Calculated properties

an N dangling bond (backed by two Si) near the interface of Si3N4 on the polar faces of Al0.25Ga0.75N, 1.8 Å into the amorphous Si3N4 from interface 2, the N face, (000-1), of Al0.25Ga0.75N against Si3N4
functional: TASK
remark: one site in one model; shallow levels aren't counted
stable charge with the Fermi level at the VBM of Al0.25Ga0.75N: 0.00 e
stable charge with the Fermi level at the CBM of Al0.25Ga0.75N: -1 e

O on N's site with added H near the interface of Al2O3 on Al0.25Ga0.75N(0001), at a depth of 3.6 Å in Al$_{0.25}$Ga$_{0.75}$N, measured from interface 1 between its Ga face (0001) and Al$_2$O$_3$
functional: TASK
remark: one site in one model; shallow levels aren't counted
stable charge with the Fermi level at the VBM of Al0.25Ga0.75N: 2 e
stable charge with the Fermi level at the CBM of Al0.25Ga0.75N: 0.00 e

Ga dangling bond with three N back-bonds where Si replaces the Ga, near the SiO$_2$/Al$_{0.25}$Ga$_{0.75}$N interface on the polar faces, Al$_{0.25}$Ga$_{0.75}$N side of interface 1 with SiO$_2$ (Al$_{0.25}$Ga$_{0.75}$N(0001), metal polarity), distance 0.5 Å
functional: TASK
remark: one site in one model; shallow levels aren't counted; a nearby site is lower; a lower state of another sort isn't counted; the carrier is trapped on other atoms nearby
stable charge with the Fermi level at the VBM of Al0.25Ga0.75N: 2 e
stable charge with the Fermi level at the CBM of Al0.25Ga0.75N: -1 e